When the point defect Re(Ga) in gallium nitride (charge +2, spin 1, about C3v symmetry, nucleus: Ga with 4 N at 1.92 to 2.02 Å, 3.25 Å from the atom with the most spin, mean of 6 alike) is calculated with r²SCAN on HSE06 geometries (remark: the isotropic part lacks core polarization; in a test radical the isotropic part was over 25% off the all-electron value), the ⁶⁹Ga isotropic hyperfine coupling is 44.8 MHz and the ⁶⁹Ga anisotropic hyperfine parameter b (A∥ = a + 2b) is 3.48 MHz.